Task: estimate the rev-vdW-DF2//r²SCAN+rVV10 result for the reaction GaH* + F* + H2(g) → GaH2* + HF(g) at a top Ga atom (originally bonded to 3 F and 2 O) on fluorinated β-Ga2O3(010), θ(F) = 11.6 nm⁻² (surface unit cell of 1.37 nm²) (remark: not checked against measurements; a state may be metastable; the surface is metastable, as it has a lower form).
Answer: ΔE of ligand uptake 1.37 eV

Task: estimate the ωB97M-V//r²SCAN+rVV10 result for the reaction Hf* + Cl* + HI(g) → HfI* + HCl(g) at a top Hf atom (originally bonded to 4 O and 3 Cl) on Cl-covered monoclinic HfO2(-111), 9.2 Cl atoms/nm² (surface unit cell of 1.31 nm²) (remark: not checked against measurements; includes the strain of a crowded layer; may include a rearrangement of the surface).
Answer: ΔE of ligand uptake 0.18 eV

Q: What does ωB97M-V//r²SCAN+rVV10 give for the reaction Mn* + Cl* + CH4(g) → Mn(CH3)* + HCl(g) at a top Mn atom (originally bonded to 5 Cl) on (10-14) MnCl2 surface (surface unit cell of 1.58 nm²) (remark: not checked against measurements)?
A: The ΔE of ligand uptake is 2.66 eV.

Q: What does HSE06-D3(BJ)//r²SCAN+rVV10 give for the reaction Hf(tfac)2* + Htfac(g) → Hf(tfac)3* + H* (on O) (tfac = trifluoroacetylacetonate) at a top Hf atom (originally bonded to 6 O) on uncovered monoclinic HfO2 (-111) (surface unit cell of 1.31 nm²) (remark: not checked against measurements; a state may be metastable; crowded by its periodic images; the last uptake includes an O atom's return to its site)?
A: The ΔE of ligand uptake is -0.08 eV.

Q: What does ωB97M-V//r²SCAN+rVV10 give for the reaction InCl3* + PMe3(g) → InCl3(PMe3)* at a top In atom (originally bonded to 5 O) on clean bixbyite In2O3(111) (surface unit cell of 1.78 nm²) (remark: not checked against measurements; a state may be metastable; the last uptake includes an O atom's return to its site)?
A: The ΔE of ligand uptake is -0.83 eV.

Q: What does rev-vdW-DF2//r²SCAN+rVV10 give for the reaction Ga(acac)2* + F* + Sn(acac)2(g) → Ga(acac)3* + SnF(acac)(g) at a top Ga atom (originally bonded to 5 F) on GaF3(01-12) at its fivefold site (2.01 nm² cell) (remark: not checked against measurements; a state may be metastable)?
A: The ΔE of ligand uptake is 0.67 eV.

Task: estimate the ωB97M-V//r²SCAN+rVV10 result for the reaction AlCl3(py)* + pyridine(g) → AlCl3(py)2* (py = pyridine) at a top Al atom (originally bonded to 3 O) on adsorbate-free α-Al2O3(0001) (surface unit cell of 1.37 nm²) (remark: not checked against measurements; a state may be metastable; crowded by its periodic images).
Answer: ΔE of ligand uptake -1.06 eV

Task: estimate the r²SCAN+rVV10 result for the reaction Cu* + H(Me2amd)(g) → Cu(Me2amd)* + 0.5 H2(g) (Me2amd = N,N'-dimethylacetamidinate) at the added Cu atom (originally bonded to 3 Cu) on Cu(111) with an adatom (1.37 nm² cell) (remark: not checked against measurements).
Answer: ΔE of ligand uptake -1.20 eV

Q: What does r²SCAN+rVV10 give for the reaction ZnH* + F* + H2(g) → ZnH2* + HF(g) at a top Zn atom (originally bonded to 5 F) on (110) ZnF2 surface (surface unit cell of 1.65 nm²) (remark: not checked against measurements; a state may be metastable)?
A: The ΔE of ligand uptake is 1.51 eV.

Task: estimate the rev-vdW-DF2//r²SCAN+rVV10 result for the reaction Zr(OCH3)* + F* + CH3OH(g) → Zr(OCH3)2* + HF(g) at a top Zr atom (originally bonded to 6 F) on β-ZrF4(100) (1.54 nm² cell) (remark: not checked against measurements; a state may be metastable).
Answer: ΔE of ligand uptake 0.26 eV

Q: What does RPBE//r²SCAN+rVV10 give for the reaction Hf* + TMEDA(g) → Hf(TMEDA)* (TMEDA = tetramethylethylenediamine) at a top Hf atom (originally bonded to 6 F) on (100) HfF4 surface (surface unit cell of 1.52 nm²) (remark: not checked against measurements)?
A: The ΔE of ligand uptake is 0.87 eV.

Q: What does RPBE//r²SCAN+rVV10 give for the reaction Si* + F* + Al(CH3)3(g) → Si(CH3)* + AlF(CH3)2(g) at a top Si atom (originally bonded to 3 O and 1 F) on α-cristobalite SiO2(101) with 4.9 F atoms per nm² (surface unit cell of 1.63 nm²) (remark: not checked against measurements)?
A: The ΔE of ligand uptake is -0.71 eV.

Task: estimate the rev-vdW-DF2//r²SCAN+rVV10 result for the reaction Zr(CH3)2* + F* + Al(CH3)3(g) → Zr(CH3)3* + AlF(CH3)2(g) at a top Zr atom (originally bonded to 6 F) on ZrF4(-111) in the β phase (surface unit cell of 1.80 nm²) (remark: not checked against measurements).
Answer: ΔE of ligand uptake 0.57 eV

Task: estimate the rev-vdW-DF2//r²SCAN+rVV10 result for the reaction ZnCl2* + NH3(g) → ZnCl2(NH3)* at a top Zn atom (originally bonded to 3 O) on bare (10-10) face of hexagonal wurtzite ZnO (surface unit cell of 1.34 nm²) (remark: not checked against measurements; a state may be metastable).
Answer: ΔE of ligand uptake -1.16 eV

Q: What does ωB97M-V//r²SCAN+rVV10 give for the reaction MgCl2(PMe3)* + PMe3(g) → MgCl2(PMe3)2* at a top Mg atom (originally bonded to 5 O) on clean MgO(100) slab (surface unit cell of 1.41 nm²) (remark: not checked against measurements; a state may be metastable)?
A: The ΔE of ligand uptake is -0.66 eV.

Q: What does RPBE//r²SCAN+rVV10 give for the reaction AlI* + F* + SiI4(g) → AlI2* + SiFI3(g) at the added Al atom (originally bonded to 5 F) on α-AlF3(01-12) with one added AlF3 unit (1.92 nm² cell) (remark: not checked against measurements; a state may be metastable)?
A: The ΔE of ligand uptake is 0.27 eV.

Q: What does rev-vdW-DF2//r²SCAN+rVV10 give for the reaction Ru* + Hacac(g) → Ru(acac)* + 0.5 H2(g) at the added Ru atom (originally bonded to 3 Ru) on Ru(0001) with an adatom (1.57 nm² cell) (remark: not checked against measurements; its electronic state is in doubt)?
A: The ΔE of ligand uptake is -1.60 eV.

Q: What does ωB97M-V//r²SCAN+rVV10 give for the reaction Ti* + Hacac(g) → Ti(acac)* + H* (on O) at a top Ti atom (originally bonded to 5 O) on (110) face of rutile TiO2 without adsorbates (surface unit cell of 1.15 nm²) (remark: not checked against measurements; sensitive to the slab's thickness)?
A: The ΔE of ligand uptake is -2.37 eV.

Task: estimate the HSE06-D3(BJ)//r²SCAN+rVV10 result for the reaction Zr* + CF3COOH(g) → Zr(CF3COO)* + H* (on O) at a top Zr atom (originally bonded to 6 O) on bare monoclinic ZrO2(-111) (1.33 nm² cell) (remark: not checked against measurements).
Answer: ΔE of ligand uptake -2.85 eV

Task: estimate the ωB97M-V//r²SCAN+rVV10 result for the reaction AlCl2* + F* + HCl(g) → AlCl3* + HF(g) at a top Al atom (originally bonded to 4 F and 2 O) on amorphous-state AlOF (surface: rebuilt, cell area: 1.39 nm²) (remark: not checked against measurements; a state may be metastable; one site of one small amorphous model).
Answer: ΔE of ligand uptake 0.75 eV

Q: What does RPBE//r²SCAN+rVV10 give for the reaction In* + F* + CH4(g) → In(CH3)* + HF(g) at a top In atom (originally bonded to 6 F) on (01-12) InF3 surface (surface unit cell of 1.17 nm²) (remark: not checked against measurements)?
A: The ΔE of ligand uptake is 1.42 eV.

Q: What does ωB97M-V//r²SCAN+rVV10 give for the reaction ScCl* + F* + HCl(g) → ScCl2* + HF(g) at a top Sc atom (originally bonded to 6 F) on sixfold-coordinated site on ScF3(100) (surface unit cell of 1.62 nm²) (remark: not checked against measurements)?
A: The ΔE of ligand uptake is 0.03 eV.

Q: What does RPBE//r²SCAN+rVV10 give for the reaction Cd* + F* + Hhfac(g) → Cd(hfac)* + HF(g) at a top Cd atom (originally bonded to 7 F) on (111) CdF2 surface (surface unit cell of 1.50 nm²) (remark: not checked against measurements)?
A: The ΔE of ligand uptake is 0.86 eV.

Q: What does ωB97M-V//r²SCAN+rVV10 give for the reaction Ca* + F* + SiBr4(g) → CaBr* + SiFBr3(g) at a top Ca atom (originally bonded to 7 F) on (111) CaF2 surface (surface unit cell of 1.52 nm²) (remark: not checked against measurements)?
A: The ΔE of ligand uptake is -0.81 eV.

Q: What does rev-vdW-DF2//r²SCAN+rVV10 give for the reaction La(OCH3)2* + F* + Si(CH3)3(OCH3)(g) → La(OCH3)3* + SiF(CH3)3(g) at a top La atom (originally bonded to 9 F) on (0001) LaF3 surface (surface unit cell of 1.33 nm²) (remark: not checked against measurements)?
A: The ΔE of ligand uptake is 0.09 eV.

Q: What does HSE06-D3(BJ)//r²SCAN+rVV10 give for the reaction Sn(acac)2* + Hacac(g) → Sn(acac)3* + H* (on O) at a top Sn atom (originally bonded to 5 O) on (110) face of rutile SnO2 without adsorbates (surface unit cell of 1.29 nm²) (remark: not checked against measurements; a state may be metastable; crowded by its periodic images; sensitive to the slab's thickness)?
A: The ΔE of ligand uptake is -0.55 eV.

Q: What does rev-vdW-DF2//r²SCAN+rVV10 give for the reaction Mg* + Cl* + HCOOH(g) → Mg(HCOO)* + HCl(g) at a top Mg atom (originally bonded to 5 Cl) on (10-14) MgCl2 surface (surface unit cell of 1.56 nm²) (remark: not checked against measurements)?
A: The ΔE of ligand uptake is -0.13 eV.

Task: estimate the rev-vdW-DF2//r²SCAN+rVV10 result for the reaction Co* + NMe3(g) → Co(NMe3)* at a top Co atom (originally bonded to 5 Cl) on (10-14) CoCl2 surface (surface unit cell of 1.49 nm²) (remark: not checked against measurements).
Answer: ΔE of ligand uptake -1.04 eV

Q: What does RPBE//r²SCAN+rVV10 give for the reaction Zn(acac)* + Cl* + Hacac(g) → Zn(acac)2* + HCl(g) at a top Zn atom (originally bonded to 4 Cl) on (100) surface of δ-ZnCl2 (surface unit cell of 1.82 nm²) (remark: not checked against measurements)?
A: The ΔE of ligand uptake is 1.54 eV.

Task: estimate the r²SCAN+rVV10 result for the reaction Ni* + Cl* + H2O(g) → Ni(OH)* + HCl(g) at a top Ni atom (originally bonded to 5 Cl) on NiCl2(10-14) (1.44 nm² cell) (remark: not checked against measurements).
Answer: ΔE of ligand uptake 0.31 eV